First-principles data

Task: estimate the rVV10 result for WMo3Te8 in Imm2.
Answer: largest W–ligand distance in the first coordination shell 2.769 Å

Task: estimate the PBEsol result for monoclinic HfWO5 in Pm, #6 ((100) biaxial strain, ε = +4.5%).
Answer: largest W–ligand distance in the first coordination shell 2.014 Å

Q: What does PBEsol give for orthorhombic TiW4 in Fmmm, #69 ((001) biaxial strain, ε = -1.6%)?
A: The largest W–ligand distance in the first coordination shell is 2.746 Å and the perpendicular strain ε_⊥ along the (001) normal is 1.320 %.

Q: What does r²SCAN give for VW3 in Cmmm (+2.4% biaxial strain in the (010) plane)?
A: The largest W–ligand distance in the first coordination shell is 3.202 Å and the perpendicular strain ε_⊥ along the (010) normal is -2.220 %.

Q: What does PBEsol give for WFe in Cmmm (-1.2% biaxial strain in the (001) plane)?
A: The largest W–ligand distance in the first coordination shell is 3.091 Å and the perpendicular strain ε_⊥ along the (001) normal is 1.097 %.

Task: estimate the PBEsol result for orthorhombic Ta2NbWAl12 in Pmmm, #47 (at p = 10 GPa).
Answer: largest W–ligand distance in the first coordination shell 2.786 Å and relative volume variation -6.070 %

Task: estimate the PBEsol result for orthorhombic ordered WGe0.5Si1.5 in Amm2, #38 ((100) biaxial strain, ε = -3%).
Answer: largest W–ligand distance in the first coordination shell 2.648 Å and perpendicular strain ε_⊥ along the (100) normal 1.098 %

Q: What does LDA give for orthorhombic WTiO4 in Cmmm, #65 (uniaxial strain ε = +1.5% along [001])?
A: The largest W–ligand distance in the first coordination shell is 2.003 Å and the avg. transverse strain ε_T is -0.463 %.

Task: estimate the PBEsol result for orthorhombic Ti2W5 in Fmmm, #69 (uniaxial strain ε = +2% along [100]).
Answer: largest W–ligand distance in the first coordination shell 2.748 Å and avg. transverse strain ε_T -0.579 %

Q: What does PBEsol give for orthorhombic WTiSi2 in Pmc21, #26 (uniaxial strain ε = +2% along [001])?
A: The largest W–ligand distance in the first coordination shell is 2.613 Å and the avg. transverse strain ε_T is -0.694 %.

Task: estimate the PBEsol result for monoclinic WC3O8 in C2, #5 (at p = 16 GPa).
Answer: largest W–ligand distance in the first coordination shell 1.976 Å and relative volume variation -10.09 %

Q: What does PBE+D3(BJ) give for W3MoS2Se6 in Pm (+3% uniaxial strain along [010])?
A: The largest W–ligand distance in the first coordination shell is 2.552 Å and the avg. transverse strain ε_T is -0.537 %.

Task: estimate the PBEsol result for wolframite-type MgWO4 in P2/c, #13 ((100) biaxial strain, ε = +1.6%).
Answer: largest W–ligand distance in the first coordination shell 2.131 Å and perpendicular strain ε_⊥ along the (100) normal -1.452 %

Task: estimate the PBEsol result for Ti2WMoSi4 in Pmm2 (+3% biaxial strain in the (001) plane).
Answer: largest W–ligand distance in the first coordination shell 3.141 Å and perpendicular strain ε_⊥ along the (001) normal -2.889 %

Q: What does PBE give for orthorhombic WCrGe2Si2 in Amm2, #38 ((100) biaxial strain, ε = -1%)?
A: The largest W–ligand distance in the first coordination shell is 2.701 Å and the perpendicular strain ε_⊥ along the (100) normal is 0.372 %.

Task: estimate the PBE+D3(BJ) result for orthorhombic ordered NbW0.5Mo0.5Se4 in Imm2, #44 ((010) biaxial strain, ε = +3%).
Answer: largest W–ligand distance in the first coordination shell 2.568 Å and perpendicular strain ε_⊥ along the (010) normal -1.136 %